Q: What does PBE give for TaNb3C2N2 (C2/m) (+4.5% biaxial strain in the (100) plane, other dimensions held)?
A: The electronic density of states near the Fermi level (within about 0.2 eV) is 0.406 states/eV per atom, the strain-induced change in total energy is 86.66 meV/atom and the direction-averaged in-plane stress σ_ip (positive for tension) is 25.71 GPa.

Task: estimate the PBEsol result for PbSn4 (I-4m2) (remark: doubtful).
Answer: electronic density of states near the Fermi level (within about 0.2 eV) 0.130 states/eV per atom